Computed values

compound  symmetry  system  method  result
TiSiC2  P63mc  -  SevenNet-l3i5+D3(BJ) (machine-learned potential)  E_f -0.11 eV atom⁻¹
GeSi2Sn  R3m, #160  [1-100] axis strained by +2.4%, remaining dimensions unchanged  r²SCAN  average nearest-neighbor distance ⟨dNN⟩ 2.469 Å; shortest Si nearest-neighbour distance 2.411 Å; longest Si bond length in the first coordination shell 2.611 Å